Formula  Space group  Case  Theory  Result
rhombohedral ZnAlAsSe  R3m  temperature: 300  r²SCAN+rVV10  lattice thermal conductivity along c at 300 K by the Boltzmann equation in r2SCAN 16.57 W/(m K)
smirnite (Bi₂O₂(TeO₃))  -  (100) surface plane  r²SCAN+rVV10  surface energy 0.31 J/m²
orthorhombic CsNa₂Sn₂Cl₇  Fmm2  -  r2SCAN  formation energy -1.66 eV per atom
rhombohedral TbNiAl₄Ge₂  R-3m  -  r2SCAN  formation energy -0.56 eV per atom
orthorhombic BiInO₃  Pnma  -  r²SCANh  computed band gap 3.72 eV
cubic PtCu₃  Pm-3m  -  r2SCAN  magnetic moment 0.00 μB per atom
orthorhombic W₂MoB₃  Cmcm  gap: HSE06  Meep, on r²SCAN+D4  mask's difference in best focus between two pitches 5.9 nm; contrast of the mask's dense lines 93.6 %
rhombohedral La₂Pd₅Au₁₂  R-3m  -  r2SCAN  magnetic moment 0.00 μB per atom
trigonal KMoO₂F  P3₁21  -  LDA  volume 12.4 Å³ per atom
orthorhombic LiMg₂SbP(101)  Immm  -  r²SCAN+rVV10  surface energy 0.44 J/m²
Ni2FeS3  Pnma  gap: HSE06, wavelength: 193, period: 100, width: 30, height: 150  Meep, on r²SCAN  wire-grid extinction ratio at 193 nm 33.6 dB; wire-grid transmittance at 193 nm 26 %
ScMoC2  P63/mmc  -  r2SCAN  logarithmic mean energy of the phonons that couple in r2SCAN 21.9 meV; London penetration depth without defects in r2SCAN 86 nm; coherence length without defects in r2SCAN 2 nm; spread of the superconducting gap over the Fermi surface in r2SCAN 24 %; product of λ and the phonons' mean square energy in r2SCAN 3081 meV²; depairing current density without defects 869 MA/cm²